Computed values

bare tungsten(110), reaction SiH3(NiPr2) → SiH3* + NiPr2* (SiH3(NiPr2) = (diisopropylamino)silane) at a full inhibitor layer of aniline (bound by aniline → C6H6N* + ½ H2; 2.7 per nm²), 1.48 nm² surface unit cell | r2SCAN+rVV10 (remark: not checked against measurements; other bonds change too; the inhibitors move aside, over an unknown barrier) | energy of the adsorbed products relative to the separated reactants: 0.62 eV
amorphous SiO$_2$ with 4.1 OH/nm², reaction O-H* + Mo(MeCp)(CO)2(NO) → O-Mo(CO)2(NO)* + MeCpH (Mo(MeCp)(CO)2(NO) = dicarbonyl(methylcyclopentadienyl)(nitrosyl)molybdenum) at a full inhibitor layer of (dimethylamino)trimethylsilane (bound by SiMe3(NMe2) + H* → SiC3H9* + C2H7N; 2.8 per nm²), less one molecule per cell,, 1.45 nm² surface unit cell | r2SCAN+rVV10 (remark: not checked against measurements; one patch of a glass that a learned potential made; the slab has a lower form) | overall energy change of reaction from isolated reactants to isolated products: 0.84 eV
bare Ru(0001), reaction Ru(tmm)(CO)3 → Ru(tmm)(CO)2* + CO* (Ru(tmm)(CO)3 = tricarbonyl(trimethylenemethane)ruthenium) at a full inhibitor layer of 1-octanethiol (bound by OctSH → C8H17S* + ½ H2; 5.7 per nm²), 1.57 nm² cell | r2SCAN+rVV10 (remark: not checked against measurements; the inhibitors move aside, over an unknown barrier) | energy of the adsorbed products relative to the separated reactants: 1.71 eV
β-Si3N4(0001) with 6.0 Si-H and 6.0 NH per nm², reaction Si-H* + MoCl5 → Si-Cl* + MoHCl4, 1.50 nm² cell | r2SCAN+rVV10 (remark: not checked against measurements) | energy of the adsorbed products relative to the separated reactants: -0.80 eV | overall energy change of reaction from isolated reactants to isolated products: -0.32 eV | gaseous product desorption energy: 0.48 eV